First-principles data

TiSi(210) slab (bulk axes b < c < a) with a layer of F adatoms on its Si-terminated surface, slab area 0.97 × 10⁻¹⁴ cm² per cell by r2SCAN+rVV10//rev-vdW-DF2 (remark: not checked against measurements; the surface itself rearranges) -> mean formation energy per adsorbate (16.4 per nm², against F2(g)) -3.95 eV
O vacancy in a-InGaZnO4, electron chemical potential at the CBM, ½O2 as the reservoir by hybrid DFT (HSE06) (remark: a learned potential made the glass; not checked against measurements) -> standard deviation over samples of the lowest formation energy plus long-range migration barrier (charge +2) 0.18 eV
near-interface O vacancy in SiO2/Si(110), d = 5.5 Å from interface 2 into a-SiO2, local coordination 2 × Si by TASK (remark: one site in one model; shallow levels aren't counted) -> stable charge across the gap of Si 0.00 e
aqueous conversion of [Ru(C6H4O2)(H2O)4]⁺ (octahedral, doublet, ligand bound by 2 phenolic O) to [Ru(C6H5O2)(OH)(H2O)4]⁺ (octahedral, doublet, ligand bound by 1 phenolic O, protonated at phenolic O), balanced by liquid water; ligand, in any protonation state: catecholate by ωB97M-V/SMD//B3LYP-D4 with no outer waters (remark: not checked against measurements) -> standard Gibbs energy change at 25 °C 25.9 kJ/mol
ZnEt2 adsorbed on hydroxylated β-Ga2O3(010), with 5.8 terminal OH and 5.8 bridging OH per nm², coverage 0.73 per nm², intact by r2SCAN+rVV10 (remark: not checked against measurements) -> adsorption energy (negative if bound) -1.01 eV
SiHClBr⁻(g) → SiClBr(g) + H⁻(g) by ωB97M-V//ωB97X-D3(BJ) (remark: not checked against measurements) -> dissociation energy at 0 K 3.64 eV
an isolated pair of neutral As and Lu atoms, lowest electronic state found, head-on collision, by centre-of-mass energy by scalar-relativistic PBE0 (remark: not checked against measurements) -> distance of closest approach (at 1000 eV) 0.665 Å, distance of closest approach (at 3000 eV) 0.4878 Å
antiferrodistortive STO, substitutional copper impurity at the titanium site (CuTi), charge -1, spin 1, about C1 symmetry, nucleus: Sr with 12 O at 2.67 to 2.87 Å, 3.34 Å from the atom with the most spin, mean of 6 alike by DD-PBE0 on HSE06 geometries (remark: some of the distortion may be the host's own) -> quadrupole coupling eQVzz/h of ⁸⁷Sr -4.62 MHz, net spin on the atom (in its Voronoi cell) -0.002 electrons
ordinary bond between two As atoms in the near-interface region of Al2O3 on (001)-oriented, As-terminated In0.5Ga0.5As, 1.2 Å into the In0.5Ga0.5As from interface 2, the lower As-terminated (001) face of In0.5Ga0.5As against Al2O3, total charge 0, reaction: As-As + H2O → As-OH + H-As by hybrid DFT (HSE06) (remark: one path at one site in one model; an end point may not be fully relaxed; the path dips below its start; not checked against measurements) -> energy of the initial state relative to the neutral site alone and H2O in the gas 0.03 eV
adsorbate-free Al(111), Si atom (bonded to N and 3 C) of intact adsorbed SiMe3(NMe2), surface concentration Γ = 0.91 nm⁻² by RPBE ΔSCF on r2SCAN+rVV10 geometries (remark: its lab check passed, but had no case like this; the hole is probably overscreened in this small cell) -> core-level Si 2p3/2 binding energy (from the Fermi level, calibrated to one measured line) 101.87 eV
O interstitial in 2:1:3 (In:Ga:Zn) amorphous In-Ga-Zn oxide, at a site where it rests at charge 0 as a peroxide ion, with O bonded to Zn at 1.95 Å, Zn at 1.97 Å, Zn at 2.43 Å, and O bonded to Zn at 1.95 Å, In at 2.22 Å by hybrid DFT (HSE06) (remark: a learned potential made the glass; not checked against measurements, and a related check on crystals missed; the RPA puts such levels lower in energy; one site in one model) -> transition level below conduction band (0/-2) 0.73 eV
amorphous 1:3:2 indium-gallium-zinc oxide, O atom (neighbours Ga at 1.90 Å (which has 5 O), Ga at 1.94 Å (4 O), Zn at 2.18 Å (4 O), In at 2.25 Å (5 O); 1.91 Å from the defect) at an O vacancy (charge +2; the missing O was bonded to 3 Ga; nearest metals Ga at 1.9 Å, Ga at 1.9 Å, Ga at 2.4 Å, Zn at 2.7 Å and Zn at 3.1 Å) by r2SCAN with half a core hole (remark: such values missed their lab check; a learned potential made the glass) -> shift of the onset of the O K-edge absorption (relative to the same atom without the defect) 0.75 eV, shift of the centroid of the O K-edge absorption (relative to the same atom without the defect) -0.15 eV